Computed values

At the PBEsol+DMFT level, CoGe2 (space group I4/mcm) shows a largest lasting moment of a d shell in the paramagnet of 0.119 μB, a largest instantaneous moment of a d shell of 1.378 μB and a mass enhancement of the quasiparticles of 1.246. According to PBEsol+DMFT, a (010)-oriented film of NiCdF4 (~10 Å slab cut parallel to {110} of the tetragonal parent structure, with Br occupying the outermost F sites) has a largest lasting moment of a d shell in the paramagnet of 1.938 μB and a largest instantaneous moment of a d shell of 1.954 μB. According to PBEsol+DMFT, Au_Pt (next to 3 Ni and 9 Pt) in Ni2Pt3Co2 (space group R3m) (with 16.7% gold) has a largest lasting moment of a d shell in the paramagnet of 1.556 μB and a largest instantaneous moment of a d shell of 1.883 μB. At the PBEsol+DMFT level, a (110) slab of AlZnPdRh (space group P4mm) (slab thickness = 4.3 Å) shows a largest lasting moment of a d shell in the paramagnet of 0.013 μB, a largest instantaneous moment of a d shell of 1.048 μB and a mass enhancement of the quasiparticles of 1.045.